DFT results

Co$_2$Al$_2$Ge (P$\bar{3}$m1), neutral Ge on the Al site, 30 atoms per supercell, pure elements as reference / AM05 (remark: doubtful: it includes the strain energy of another functional's geometry) / defect formation energy 0.09 eV
Ba2AgGa4Ge3 (P-4m2), neutral Ga-on-Ge antisite (5-fold site), 30-atom cell / optB88-vdW / electronic DOS in a window of about ±0.4 eV centered on the Fermi energy 0.353 states/eV per atom
Ba3CaRu4O12 (Amm2) / r2SCAN / electronic DOS in a window of about ±0.4 eV centered on the Fermi energy 0.295 states/eV per atom / spin polarization near the Fermi level -67.99 % / largest atomic spin magnetic moment 1.389 μB
ScBiO$_3$ (010) surface (P2$_1$/c), 11.1-Å-thick slab / PBEsol / surface energy γ 0.93 J/m^2
Zr$_4$RuRh (P4/mmm) / HSE06 / electronic DOS in a window of about ±0.2 eV centered on the Fermi energy 0.597 states/eV per atom
Au$_3$In$_4$ (C2/m), neutral In monovacancy (10-fold site), supercell of 28 atoms / r2SCAN / electronic DOS in a window of about ±0.4 eV centered on the Fermi energy 0.358 states/eV per atom
Au$_2$Al, (001) film, ~11 Å thick, outermost Au replaced by Ag / HSE06 / electronic DOS in a window of about ±0.2 eV centered on the Fermi energy 0.209 states/eV per atom
MgVI$_4$ (P2/m), sheet, 1 ML / r2SCAN+D3(BJ) / electron affinity χ 3.15 eV
PbCd3S4 (Cm), (010) surface, 6.3 Å film / r2SCAN / surface energy γ 0.35 J/m^2
CaLaPd2As2 (P-3m1), (11-20) surface, 8.6 Å film / HSE06 / electronic DOS in a window of about ±0.2 eV centered on the Fermi energy 0.495 states/eV per atom
BaRhPdSb2 (P4/nmm), (100) surface, 9.4 Å film / HSE06 (remark: doubtful: it includes the strain energy of another functional's geometry) / surface energy γ 0.77 J/m^2
MgBrAt (C2/m), sheet, 2 layers / r2SCAN+D4+SOC / calculated energy band gap 2.89 eV
Zr$_2$NiP$_2$ (P6$_3$/mmc) / SevenNet-0 (machine-learned potential) / average volume per atom 16.3 Å³ per atom
rock-salt InN / PBEsol / electronic DOS in a window of about ±0.4 eV centered on the Fermi energy 0.106 states/eV per atom
Cu$_6$InGa (P$\bar{6}$m2), neutral Ga on the Cu site (site 2 of 2), 24 atoms per supercell, pure elements as reference / PBEsol / defect formation energy 0.04 eV
CoCuSn2 (P-6m2), neutral Sn vacancy (next to 6 Co), 32-atom cell / r2SCAN-L / electronic DOS in a window of about ±0.4 eV centered on the Fermi energy 0.734 states/eV per atom
CoNi$_2$InSb (11$\bar{2}$0) surface (P$\bar{6}$m2), 8.2-Å-thick slab / r2SCAN / mean distance to the closest neighbouring atom 2.478 Å / film thickness t from the outermost nuclear positions 6.660 Å / separation of the closest pair of atoms 2.398 Å
TeP$_2$O$_6$F$_2$ (P$\bar{3}$), neutral O interstitial, 33 atoms per supercell, pure elements as reference / HSE06+D3(BJ) (remark: doubtful: it includes the strain energy of another functional's geometry) / defect formation energy 1.27 eV
TiCoPdGa (I$\bar{4}$m2), neutral Ti on the Pd site, supercell of 32 atoms / r2SCAN-L / electronic DOS in a window of about ±0.4 eV centered on the Fermi energy 0.596 states/eV per atom
Sc$_2$HfPt$_9$ (P4/mmm), neutral Hf on the Sc site, supercell of 24 atoms / r2SCAN / average outward relaxation of the first-neighbor shell around the defect -0.004 Å / maximum host-atom displacement 0.020 Å
La$_2$GeI$_2$ (R$\bar{3}$m), P replacing Ge, 1/7 substitution / HSE06+D3(BJ) (remark: doubtful: it includes the strain energy of another functional's geometry) / substitutional energy -1.89 eV
Cs$_3$AuGe$_4$ (100) surface (Pmmn), 14.2-Å-thick slab / HSE06 / surface energy γ 0.25 J/m^2
SrCa$_2$Ga$_2$ (100) surface (I4/mmm), 14.5-Å-thick slab / PBEsol / work function φ 2.79 eV
MoW3ReS9Te (Cm) / rVV10 / average volume per atom 19.5 Å³ per atom
La$_6$Pd$_3$PtGe$_4$ (C2) / PET-MAD-S 1.6 (machine-learned potential) / Hill-averaged shear modulus G$_H$ 23.32 GPa / Young's modulus (Voigt–Reuss–Hill average) 61.84 GPa / highest Γ-point phonon frequency of the simulation cell 203.9 cm^-1 / La$_3$Pd$_2$Ge$_2$–La$_3$Pt$_2$Ge$_2$ mixing energy (Immm endmembers as reference) 0.288 meV per atom / Poisson's ratio from the Hill-averaged bulk and shear moduli 0.326 / polycrystalline longitudinal sound velocity 3.433 km/s
Cs2LiPO4 (Cmc21), Pt substituting for Li, 1 in 4 / HSE06 / substitutional energy 5.43 eV
Ba$_4$S$_3$O (P$\bar{4}$3m) / BEEF-vdW / E$_{form}$ -2.14 eV/atom
TaW$_5$Mo$_4$ (P4/mmm) / EAM (force field) / B$_0$ 284 GPa
Y$_3$RhGa$_3$Sn$_2$ (P$\bar{6}$2m) / HSE06 (remark: doubtful: it includes the strain energy of another functional's geometry) / E$_{form}$ -0.86 eV/atom
Tl$_3$AsS$_3$ (R3m), Sn replacing As, doped at 1 in 4, biaxially strained by +1.6% in the (0001) plane / PBEsol / total spin moment per cell 0.999 μB / largest atomic spin magnetic moment 0.200 μB
Ag$_2$Au$_2$AsP$_3$O$_8$ (Pm) / OFR2 (remark: doubtful: it includes the strain energy of another functional's geometry) / E$_{form}$ -0.96 eV/atom
Mg$_2$GeSe$_4$ (101) surface (I$\bar{4}$2m), 15.7-Å-thick slab / r2SCAN / ionization potential (IP) 6.39 eV